DFT results

tetragonal AgRb$_2$F$_6$ (#139) by DFT (r2SCAN) => mean Bader charge (Rb) 0.92 e, mean Bader charge (Ag) 1.74 e, mean Bader charge (F) -0.60 e
Sc2BC2 (I4/mmm) by DFT (r2SCAN) => mean Bader charge (Sc) 1.72 e, mean Bader charge (B) 1.47 e, mean Bader charge (C) -2.45 e
orthorhombic CuNi$_2$Hf$_3$ (#65) by DFT (r2SCAN) => mean Bader charge (Hf) 1.37 e, mean Bader charge (Ni) -1.45 e, mean Bader charge (Cu) -1.21 e
rhombohedral Ta$_3$ZrMg$_4$N$_8$ (#166) by DFT (r2SCAN) => mean Bader charge (Mg) 1.73 e, mean Bader charge (Zr) 2.19 e, mean Bader charge (Ta) 2.29 e, mean Bader charge (N) -2.00 e